When Be(OH)F (R3) is calculated with r2SCAN+rVV10, the net magnetic moment μ is 0.00 μB per atom.
When Rb₂SrCr₂O₈ (R3̄m) is calculated with r²SCAN, the net magnetic moment μ is 0.00 μB per atom.
When KAlGe (P4/nmm) is calculated with r²SCAN, the net magnetic moment μ is 0.00 μB per atom.
We ran HSE06 on MgAl₂As₂ (R3̄m) and found that its net magnetic moment μ is 0.00 μB per atom.
When Ba₂PbTeO₆ (R3̄) is calculated with r²SCAN, the net magnetic moment μ is 0.00 μB per atom.
When Ca₃Cd₂ (P4/mbm) is calculated with PBE, the net magnetic moment μ is 0.00 μB per atom.
We ran r2SCAN+rVV10 on Zr₃Ir (I4̄2m) (remark: the magnetic order is undecided) and found that its net magnetic moment μ is 0.05 μB per atom.
When PtTl (P6₃/mmc) is calculated with r²SCAN, the net magnetic moment μ is 0.00 μB per atom.
When CoPtBe₂ (Fm3̄m) is calculated with r²SCAN, the net magnetic moment μ is 0.00 μB per atom.
When K2MgPd2 (P4/nmm) is calculated with r²SCAN, the net magnetic moment μ is 0.00 μB per atom.
We ran r2SCAN+rVV10 on TiPtGa (P6₃/mmc) and found that its net magnetic moment μ is 0.00 μB per atom.
We ran PBE on V₂Si (I4/mmm) and found that its net magnetic moment μ is 0.00 μB per atom.